Calculated properties

We ran HSE06 on oxygen vacancy (V_O) in the vicinity of the SiO2/Si(110) interface (4.7 Å from interface 2 in a-SiO2, coordinated by 2 Si) (remark: one site in one model) and found that its net spin magnetic moment in charge state +1 is 1 μ_B, its shortest distance between Si atoms on opposite sides of the vacancy, charge state +1 is 4.64 Å and its largest Hirshfeld-projected spin on any one atom, an Si atom, charge state +1 is 0.66 μ_B. When O vacancy with added H near the amorphous SiO2/amorphous InGaZnO4 interface (model 2) (a-InGaZnO4 side of interface 1, d = 3.2 Å) is calculated with HSE06 (remark: one site in one model; the passivant doesn't stay bonded at the defect), the net spin magnetic moment in charge state +3 is 0.00 μ_B, the length of the shortest bond formed by the H atom, with O, charge state +3 is 0.974 Å and the atomic charge of H in the intrinsic atomic orbital basis, charge state +3 is 0.41 e. We ran HSE06 on a vacant Si site near the SiO2/4H-SiC interface, SiO2 on both polar faces (site bound to 4 C in 4H-SiC, 1.3 Å from interface 2, where its (000-1) carbon face meets SiO2) (remark: one site in one model; the defect moves or rebonds away from this site) and found that its net spin magnetic moment in charge state -1 is 1 μ_B, its shortest distance between C atoms on opposite sides of the vacancy, charge state -1 is 1.56 Å and its largest Hirshfeld-projected spin on any one atom, an C atom, charge state -1 is 0.47 μ_B. When O on Se's site beside a vacancy of Se in the same plane in free-standing monolayer 2H-WSe2 is calculated with HSE06 (remark: such sites, shapes and spins missed their lab check), the μ_spin, net, at charge 0 is 0.0 μ_B, the distance from O to the nearest W atom, charge state q = 0 is 2.03 Å, the Bader charge on O (q = 0) is -1.17 e, the μ_spin, net, at charge -1 is 1 μ_B, the distance from O to the nearest W atom, charge state q = -1 is 2.03 Å and the Bader charge on O (q = -1) is -1.17 e. When Cl_Te in free-standing monolayer 2H-WTe2 is calculated with HSE06 (remark: such sites, shapes and spins missed their lab check), the μ_spin, net, at charge -1 is 0.0 μ_B, the distance from Cl to the nearest W atom, charge state q = -1 is 2.51 Å and the Bader charge on Cl (q = -1) is -0.62 e. We ran HSE06 on an O vacancy with added NH near the interface of amorphous HfO2 on amorphous InGaZn4O7 (a-InGaZn4O7 side of interface 1, d = 0.6 Å) (remark: one site in one model) and found that its net spin magnetic moment in charge state +1 is 1 μ_B and its largest Hirshfeld-projected spin on any one atom, an N atom, charge state +1 is 0.76 μ_B.